According to HSE06, Ir substituting for Fe (3-fold site) in Fe2SnBiO6 in R3 (1 in 8) (remark: not the ground state; doubtful: the cells may be in different spin or electronic states, so their differences needn't come from the stated change) has a substitution energy of 2.77 eV.

At the r²SCAN level, chlorine on the oxygen site ($\mathrm{Cl_{O}}$) in MoOBr$_4$ in #79 (1/5 substitution) (remark: doubtful: it includes the strain energy of another functional's geometry) shows a substitution energy of 2.00 eV.

At the r²SCAN level, Ni substituting for Pt (next to 12 Pt) in Pt7Cu in Fm-3m (1 in 28) shows a substitution energy of -0.06 eV.

According to TM, platinum on the rhodium site ($\mathrm{Pt_{Rh}}$) in AuPd$_2$RhBa$_6$ in #146 (1/4 substitution) (remark: doubtful: it includes the strain energy of another functional's geometry) has a substitution energy of -1.02 eV.

According to HSE06, aluminum on the cadmium site ($\mathrm{Al_{Cd}}$) in chalcopyrite cadmium tin diarsenide (1/8 substitution) (remark: doubtful) has a substitution energy of 0.22 eV.

At the MACE-MPA-0 (machine-learned potential) level, hafnium on the silver site ($\mathrm{Hf_{Ag}}$) in silver aluminum ditelluride in #122 (1/10 substitution) shows a substitution energy of 1.61 eV.

At the r²SCAN level, iron on the aluminum site ($\mathrm{Fe_{Al}}$) (3-fold site) in nickel trialuminide in #62 (1/24 substitution) shows a substitution energy of 0.68 eV.

According to r²SCAN, tellurium on the phosphorus site ($\mathrm{Te_{P}}$) in HfP$_2$S$_6$ in #43 (1/8 substitution) has a substitution energy of 2.69 eV.

At the r2SCAN+SOC level, Pt substituting for Pd in Sc4Ru3Pd in P4/mmm (1 in 4) (remark: doubtful: it includes the strain energy of another functional's geometry) shows a substitution energy of -0.81 eV.

At the MACE-MPA-0 (machine-learned potential) level, S substituting for Se (5-fold site) in SrLuCuSe3 in Cmcm (1 in 18) shows a substitution energy of -0.21 eV.

At the PET-OMAD-S (machine-learned potential) level, indium on the aluminum site ($\mathrm{In_{Al}}$) in Al$_2$AuCa in #63 (1/16 substitution) shows a substitution energy of 0.09 eV.

At the LDA level, Sn substituting for Si in Ge11Si in C2 (1 in 4) (remark: doubtful: it includes the strain energy of another functional's geometry) shows a substitution energy of 0.15 eV.

According to PBEsol, tellurium on the sulfur site ($\mathrm{Te_{S}}$) (next to 2 Hf and 1 Zr) in a sheet of ZrHfS$_2$Se$_2$ (1/12 substitution) has a substitution energy of 1.23 eV.

At the r²SCAN level, As substituting for Sn in K2TiSnO6 in P4mm (1 in 4) (remark: doubtful) shows a substitution energy of -1.46 eV.

According to r2SCAN+rVV10, sulfur on the bromine site ($\mathrm{S_{Br}}$) (next to 6 K) in K$_2$CsBr$_3$ in #164 (1/12 substitution) has a substitution energy of 3.11 eV.

According to HSE06, Al substituting for Ni in ZrNiSi in P4/nmm (1 in 8) has a substitution energy of 0.30 eV.